Simulation summary

1. SrCu2Zn9 (I41/amd): r²SCAN width of hyperbolic range 0.00 eV, mean interband ε2 from 800 to 2500 nm 51
2. BaOsH9 (P63/mmc): r²SCAN unscreened plasma energy of free electrons 2.24 eV, least unscreened plasma energy over polarisations 0.97 eV, lowest plasmon 2.01 eV, interband onset 0.73 eV, width of clear window above plasmon 3.58 eV, sunlight absorbed by an opaque piece 70 %